compound	space group	functional	calculated smallest valence-to-conduction band separation at the same k-point [eV]	ρ [g/cm3]	formation energy ΔEcp relative to the most competing phases [meV/atom]
orthorhombic CsCl3	Pnma	HSE	4.28	2.71	-14